{"compound": "missing O atom with H added, near the boundary of amorphous HfO2 on amorphous SiO2", "system": "a-SiO2 side of interface 1, d = 5.5 Å", "method": "HISS", "remark": "one site in one model; a metastable level in HSE06; the passivant doesn't stay bonded at the defect; the same calculation in HSE06 missed its lab check", "trap energy ET − EV for the +3/+2 transition, with respect to the a-HfO2 valence band [eV]": 2.81}